{"compound": "beta-Si3N4", "system": "H interstitial complexed with C on the Si site, charge state +1, C1 symmetry", "method": "RPBE at r2SCAN's lattice", "hydrogen–nitrogen bond distance in the defect center [Å]": 1.014, "H···N distance from the defect H atom to the nearest acceptor it points toward [Å]": 1.994, "average distance between the defect C atom and 3 neighboring N atoms [Å]": 1.398}